{"compound": "bare Ru(0001) versus amorphous SiO2 with 4.1 OH per nm²", "system": "initial uptake of (1-ethyl-1,4-cyclohexadiene)(ethylbenzene)ruthenium after the inhibitor trimethoxy(propyl)silane (100 Pa; a full layer wherever it stays), precursor at 10 Pa", "method": "transition-state theory on rev-vdW-DF2//r2SCAN+rVV10 (no better than guessing on published processes)", "remark": "this method missed its lab check on sticking probabilities; first steps on ideal surfaces, not a film's selectivity; one patch of a glass that a learned potential made; the limits are for a further step that takes 1 s or no time; the reference surface relaxed to a lower form; the slab has a lower form; this approach missed its lab check on selectivity; uptake on Ru(0001) is rough; uptake on SiO2 is rough", "lower bound on the uptake rate on Ru(0001) relative to that on SiO2 at 150 °C, as log10": -28.9, "lower bound on the uptake rate on Ru(0001) relative to that on SiO2 at 250 °C, as log10": -23.0, "lower bound on the uptake rate on Ru(0001) relative to that on SiO2 at 350 °C, as log10": -19.0, "upper bound on log10 of the uptake-rate ratio, Ru(0001) to SiO2, at 150 °C": -22.7, "upper bound on log10 of the uptake-rate ratio, Ru(0001) to SiO2, at 250 °C": -15.2, "upper bound on log10 of the uptake-rate ratio, Ru(0001) to SiO2, at 350 °C": -11.8}